formula & space group & functional & CIELAB lightness L* & CIE 1976 a* coordinate & b* (CIELAB color) & chroma in the CIE L*a*b* colour space \\
\hline
AuZn8Ga2 & C2/m & r²SCAN & 90 & 0.00 & -2 & 2 \\
La2Ir9B6 & P6/mmm & r²SCAN & 72 & 1 & 0.00 & 1 \\
Ca2LaPt2 & P21/m & r²SCAN & 72 & 4 & 9 & 10 \\
SrMgAl & Imma & r²SCAN & 83 & 1 & 7 & 7 \\